TlBiSeTe (R3m) by SevenNet-l3i5 (machine-learned potential) => K0 29 GPa
Sr4AlGa3Ge4 (strontium aluminum gallium germanide) (#187) by DFT-r2SCAN (remark: doubtful: the k-mesh, or the interpolation on it, may be too coarse) => a 8.562 angstrom, lattice parameter c 4.725 angstrom, mean interatomic distance between aluminum and its 3 nearest neighbouring atoms 2.472 angstrom, mean interatomic distance between gallium and its 3 nearest neighbouring atoms 2.472 angstrom